First-principles data

two-atom system of uncharged Kr and Zr in free space, lowest electronic state found, head-on collision, vs. center-of-mass energy by scalar-relativistic r²SCAN (remark: not checked against measurements; r2SCAN's free Zr atom has a configuration that isn't the lowest in CCSD(T)) => closest-approach distance at 1 eV 2.383 Å, closest-approach distance at 3 eV 2.122 Å, closest-approach distance at 10 eV 1.801 Å, closest-approach distance at 30 eV 1.498 Å, closest-approach distance at 100 eV 1.176 Å
two-atom system of uncharged Ge and In in free space, lowest electronic state found, head-on collision, vs. center-of-mass energy by scalar-relativistic r²SCAN (remark: not checked against measurements) => closest-approach distance at 1000 eV 0.641 Å
two-atom system of uncharged Al and Cd in free space, lowest electronic state found, head-on collision, vs. center-of-mass energy by scalar-relativistic ωB97M-V (remark: not checked against measurements) => closest-approach distance at 1000 eV 0.528 Å, closest-approach distance at 3000 eV 0.3574 Å
an isolated pair of neutral F and Ni atoms, lowest electronic state found, head-on collision, by centre-of-mass energy by scalar-relativistic PBE0 (remark: not checked against measurements) => closest-approach distance at 1000 eV 0.3955 Å, closest-approach distance at 3000 eV 0.2521 Å